First-principles data

formula	space group	case	theory	remark	result
HfCu2S2Se	#12	(100) facet, 9.2 Å slab	HSE12	-	calculated smallest valence-to-conduction band gap at the same k-point 2.331 eV
Sn2Ge5Si	#6	-	PBEsol	-	near-Fermi-level density of states (DOS, window half-width ≈ 0.4 eV) 0.086 states/eV per atom
AgW7	#65	(010) facet, 11.1 Å slab	LDA	-	WF 5.0 eV
Al7Co5Pt2	#10	-	SevenNet-l3i5 (machine-learned potential)	-	arithmetic mean of the Voigt and Reuss shear moduli 54.74 GPa; Hill Young's modulus E_H 150.1 GPa; frequency of the highest optical mode at Γ in the computed cell 391.1 1/cm; isotropic Poisson ratio (VRH) 0.370; polycrystalline longitudinal sound velocity 5.657 km/s; polycrystalline transverse sound velocity 2.566 km/s
ZnCd3S3Te	#6	-	LDA	-	V/N 24 Å3/atom
GaAgPd2	#123	(110) facet, 6.2 Å slab	HSE12s	-	calculated bandgap energy 0.0 eV
CoPuC2	#38	(010) facet, 6.7 Å slab	PBEsol	doubtful	WF 4.0 eV
NbTi2Si6	#21	(001) facet, 6.6 Å slab	LDA	-	calculated bandgap energy 0.0 eV
PdCa2H4	#139	(100) facet, 5.3 Å slab	PET-OMAD-S (machine-learned potential)	-	surface energy 1.0 J/m²
Co5Nb4Sb5	#82	Co_Sb^0 center (9-fold site), supercell size: 28 atoms	r2SCAN	-	net μ_spin per cell 4 μ_B; maximum local spin moment 2.238 μ_B
Sr2Ag2ZrS5	C2/m	(010) surface, 7.7 Å film	PBEsol	-	valence band maximum below the vacuum level 5.4 eV
Au9Ti	#12	-	r2SCAN	-	near-Fermi-level density of states (DOS, window half-width ≈ 0.4 eV) 0.432 states/eV per atom
HgGeS	P3m1	(11-20) surface, 5.3 Å film	r2SCAN	-	valence band maximum below the vacuum level 5.6 eV
PdRu2Hf3	#123	-	PET-OMAD-S (machine-learned potential)	-	V/N 17 Å3/atom
Zn4HgCdMg2Te8	#38	-	WC	doubtful: it includes the strain energy of another functional's geometry	E_form -0.4 eV per atom
MgIrGe	P4/nmm	(100) surface, 10.2 Å film	HSE12	-	calculated bandgap energy 0.0 eV
Bi2Sr2O2Te3	#12	He_i^0 center, supercell size: 27 atoms	DD-r2SCANH	-	calculated maximum gap around the Fermi energy 1.386 eV; calculated energy gap between occupied and unoccupied states 1.386 eV
Zr2Ni2Ge3	#63	(010) facet, 8.5 Å slab	N12	doubtful: it includes the strain energy of another functional's geometry	surface energy 1.1 J/m²
Cu2TaTi3	#123	-	HSE06	doubtful: this method may have relaxed the cell to another structure than the given one	near-Fermi-level density of states (DOS, window half-width ≈ 0.4 eV) 0.765 states/eV per atom; arithmetic mean of the Voigt and Reuss shear moduli 43.93 GPa; Hill Young's modulus E_H 119.5 GPa; elastic stiffness c11 197.7 GPa; elastic stiffness c12 94.81 GPa; elastic stiffness c13 133.2 GPa
Ru2TiGe	-	(110) thin film, ≈8-Å-thick layer	r2SCAN	-	WF 4.3 eV
TiSbSe4	#12	ultrathin sheet, 3-layer stack	r2SCAN+D3(BJ)	-	near-Fermi-level density of states (DOS, window half-width ≈ 0.2 eV) 0.344 states/eV per atom
Ti2HfMgO7	#5	-	DD-RSH-CAM	-	calculated maximum gap around the Fermi energy 7.422 eV; calculated energy gap between occupied and unoccupied states 7.422 eV
Cu2MnRb2Te4	-	(110) thin film, film thickness ~8 Å, plane indexed on the ordered lattice, Se replacing the outermost Te atoms	PBEsol	-	net spin moment 0.3 μB per atom
Bi2SnBa2	#36	(100) facet, 9.4 Å slab	PBEsol	-	electron affinity (EA) 2.6 eV